{"compound": "amorphous oxide of In and Ga in the atomic ratio 1:5", "system": "O atom (bonded to 1 In and 2 Ga; 3.72 Å from the defect) at an O vacancy holding two H (charge +2; as one H on metal and a hydroxyl; the missing O was bonded to 1 In and 2 Ga; nearest metals Ga at 1.8 Å, Ga at 1.9 Å, In at 2.5 Å, Ga at 3.2 Å and Ga at 3.6 Å)", "method": "LAK on r2SCAN geometries", "remark": "such values missed their lab check; a learned potential made the glass", "¹⁷O quadrupolar coupling constant C_Q [MHz]": 5.07}